DFT results

compound & space group & system & functional & lattice parameter a [Å] & c-axis length [Å] & mean distance between the dopant and its 15 nearest neighbours [Å] & relative change in volume per atom [%] \\
\hline
PtZr₄Si & P4/mcc, no. 124 & tantalum substituting for zirconium, 12.5% Ta doping & r²SCAN & 6.594 & 5.375 & 3.196 & -2.276 \\